Simulation summary

crystal	symmetry	functional	remark	result
Ag₅Se₂S	Imm2	r2SCAN	metallic, and in good metals electrons carry most of the heat	K/μ 4.89; longitudinal sound velocity v_L 2.96 km/s; transverse sound velocity 1.19 km/s; mean acoustic wave velocity 1.34 km/s; Debye temperature 143 K; minimum lattice thermal conductivity κ_min 0.38 W/m·K
monazite-type strontium selenate	-	HSE06	-	calculated band gap E_g 5.97 eV